| formula | space group | system | theory | remark | result |
|---|---|---|---|---|---|
| orthorhombic CrBrI2 | Ama2 | - | PBEsol+DMFT | not the ground state | calculated band-gap energy 1.29 eV |
| monoclinic Al7P6Sb | Cm | at 0.5 GPa | DFT (PBEsol) | - | atomic volume 21.4 A^3/atom |